First-principles data

Y<sub>5</sub>As<sub>3</sub> [P6<sub>3</sub>/mcm], strontium-for-yttrium substitution (15-fold site), on 1 of 20 sublattice sites | SG4 | DOS near E<sub>F</sub> (about ±0.4 eV) 0.744 states/eV per atom
PtPd2Te3Se3 [P3m1], neutral Pd vacancy (site 1 of 2), 36-atom cell | r2SCAN | DOS near E<sub>F</sub> (about ±0.4 eV) 0.412 states/eV per atom
MgPd<sub>2</sub>As [Pnma], neutral magnesium-on-arsenic antisite defect, 32 atoms per supercell | HSE06 | DOS near E<sub>F</sub> (about ±0.4 eV) 0.262 states/eV per atom
Au<sub>2</sub>Ag [Fddd] | PBEsol | DOS near E<sub>F</sub> (about ±0.4 eV) 0.304 states/eV per atom
PdCoO<sub>2</sub> delafossite, carbon-for-oxygen substitution, on 1 of 14 sublattice sites | r2SCAN | DOS near E<sub>F</sub> (about ±0.4 eV) 0.258 states/eV per atom | electron spin polarization in an energy window around E<sub>F</sub> -21.69 % | M<sub>tot</sub> per cell 1.571 μ_B | maximum local spin moment 0.398 μ_B
Ca<sub>2</sub>Pt<sub>7</sub>GaSi<sub>3</sub> [I-4m2], hafnium-for-calcium substitution, on 1 of 4 sublattice sites | PBEsol | DOS near E<sub>F</sub> (about ±0.4 eV) 0.327 states/eV per atom
YSi3 [I4/mmm], Ru substituting for Y (17-fold site), 1 in 8 | AM05 | DOS near E<sub>F</sub> (about ±0.4 eV) 0.368 states/eV per atom
Ca<sub>8</sub>Sb<sub>5</sub>Te [I-4], neutral antimony vacancy (site 2 of 2), 28 atoms per supercell | r2SCAN (remark: doubtful: the average over energy may be far from the value at the Fermi level itself, and can even change the other way) | DOS near E<sub>F</sub> (about ±0.4 eV) 0.103 states/eV per atom
WPt<sub>6</sub>Au [P4/mmm], gallium-for-gold substitution, on 1 of 4 sublattice sites | PBEsol | DOS near E<sub>F</sub> (about ±0.4 eV) 0.665 states/eV per atom
AuCuSn<sub>2</sub> [R-3], cobalt-for-copper substitution (next to 1 Au, 1 Cu and 6 Sn), on 1 of 6 sublattice sites | PBEsol | DOS near E<sub>F</sub> (about ±0.4 eV) 0.383 states/eV per atom
β-CoAl, nickel-for-cobalt substitution, on 1 of 16 sublattice sites | PBEsol | DOS near E<sub>F</sub> (about ±0.4 eV) 0.536 states/eV per atom
HfTa<sub>3</sub>N<sub>6</sub> [P2<sub>1</sub>/m], neutral nitrogen vacancy (site 5 of 6), 40 atoms per supercell | PBEsol | DOS near E<sub>F</sub> (about ±0.4 eV) 0.227 states/eV per atom
Ni<sub>6</sub>InSb [P-6m2], neutral nickel vacancy (site 1 of 2), 24 atoms per supercell | LDA | DOS near E<sub>F</sub> (about ±0.4 eV) 0.917 states/eV per atom
Co<sub>8</sub>CuIrAl<sub>10</sub> [P2/m] | MS1 | DOS near E<sub>F</sub> (about ±0.4 eV) 0.379 states/eV per atom
Ti2AgCu3 [P3m1], Zn substituting for Ag, 1 in 9 | optPBE-vdW | DOS near E<sub>F</sub> (about ±0.4 eV) 0.743 states/eV per atom
Li3Ag3Au5 [Cm] | vdW-DF-cx | DOS near E<sub>F</sub> (about ±0.4 eV) 0.255 states/eV per atom